Calculated properties

compound	symmetry	theory	result
Bi7 Sb1	No. 8	r2SCAN+rVV10	worst-axis resistivity scaling figure of merit ρ0 × λ 128 ×10⁻¹⁶ Ω m²
B2 Cu1 Y2	No. 65	r²SCAN	worst-axis resistivity scaling figure of merit ρ0 × λ 15.7 ×10⁻¹⁶ Ω m²; current spin polarisation P 3 %
La2 Zn3	No. 43	r²SCAN	worst-axis resistivity scaling figure of merit ρ0 × λ 25.7 ×10⁻¹⁶ Ω m²
Ge1 Pd5 Y1	No. 123	r²SCAN	worst-axis resistivity scaling figure of merit ρ0 × λ 31.8 ×10⁻¹⁶ Ω m²
NbV2B4	Immm	r²SCAN	worst-axis resistivity scaling figure of merit ρ0 × λ 11.8 ×10⁻¹⁶ Ω m²
Ac2AuO2	I4/mmm	r²SCAN	worst-axis resistivity scaling figure of merit ρ0 × λ 183 ×10⁻¹⁶ Ω m²
SrPdSn4	Cmcm	r²SCAN	worst-axis resistivity scaling figure of merit ρ0 × λ 18.7 ×10⁻¹⁶ Ω m²
Al1 Hf2 Mn1	No. 123	r²SCAN	worst-axis resistivity scaling figure of merit ρ0 × λ 36.5 ×10⁻¹⁶ Ω m²